Simulation summary

- InGa5P6 (space group P3m1): DFT-LDA directional harmonic mean hole mass ⟨1/mh*⟩⁻¹ 0.255 m₀
- LaYSi2O7 (space group C2): DFT-LDA (remark: doubtful) directional harmonic mean hole mass ⟨1/mh*⟩⁻¹ 2.401 m₀
- Ba2Sb2O5 (space group P21/c), +1% isotropic strain within the (001) plane: PBEsol+D3(BJ) (remark: doubtful) directional harmonic mean hole mass ⟨1/mh*⟩⁻¹ 1.255 m₀
- ordered CdS0.5Se0.5 (space group P3m1), under biaxial strain of +2.25% in the (11-20) plane, other dimensions fixed: PBE+D3(BJ) directional harmonic mean hole mass ⟨1/mh*⟩⁻¹ 0.314 m₀
- spinel cadmium selenochromite: DFT (PBE) directional harmonic mean hole mass ⟨1/mh*⟩⁻¹ 3.667 m₀, Voigt–Reuss–Hill shear modulus 25.14 GPa, E_Hill 66.97 GPa, C11 88.92 GPa, C12 55.04 GPa, C44 32.76 GPa
- TiSnCa2O6 (space group P4/mmm): vdW-DF-cx directional harmonic mean hole mass ⟨1/mh*⟩⁻¹ 1.196 m₀
- ordered Cd0.5Zn0.5Br2, two-dimensional (2D) nanosheet, using the CdZnCl4 cell parameters: PBEsol+D3(BJ) directional harmonic mean hole mass ⟨1/mh*⟩⁻¹ 0.612 m₀
- caesium auride (space group Pm-3m), -0.75% uniaxial strain parallel to [111]: DFT (PBE) directional harmonic mean hole mass ⟨1/mh*⟩⁻¹ 0.219 m₀, E_strained − E_unstrained 0.212 meV atom⁻¹, uniaxial stress (+ tensile, − compressive) -0.125 GPa
- beta-trisilicon tetranitride, [1-100] axis strained by -3%, remaining dimensions unchanged: r2SCAN meta-GGA directional harmonic mean hole mass ⟨1/mh*⟩⁻¹ 0.973 m₀, E_strained − E_unstrained 12.92 meV atom⁻¹, uniaxial stress (+ tensile, − compressive) -13.32 GPa
- W2TeO9 (space group Cmmm), +3% [001]/[010] shear strain: DFT (PBE) (remark: doubtful) directional harmonic mean hole mass ⟨1/mh*⟩⁻¹ 1.709 m₀
- SrPbNF (space group R3m): DFT (PBE) directional harmonic mean hole mass ⟨1/mh*⟩⁻¹ 1.930 m₀
- BaPbSn2O6 (space group Cm): DFT (PBEsol) (remark: doubtful: it relaxed to a cell whose proportions differ from the given one's by over 8%) directional harmonic mean hole mass ⟨1/mh*⟩⁻¹ 1.357 m₀
- ordered PbHgS1.5Se0.5 (space group P3m1), 1.5 GPa: DFT (PBE) directional harmonic mean hole mass ⟨1/mh*⟩⁻¹ 0.245 m₀
- ordered Sc0.5In0.5N (space group P3m1), 5 GPa: revPBE (remark: doubtful) directional harmonic mean hole mass ⟨1/mh*⟩⁻¹ 1.356 m₀
- tritin tetranitride (space group I-43d): vdW-DF2 (remark: doubtful) directional harmonic mean hole mass ⟨1/mh*⟩⁻¹ 2.042 m₀
- ordered MoSe0.25Te1.75 (space group P3m1), [1-100] axis strained by +1%, remaining dimensions unchanged: DFT (PBEsol) directional harmonic mean hole mass ⟨1/mh*⟩⁻¹ 1.446 m₀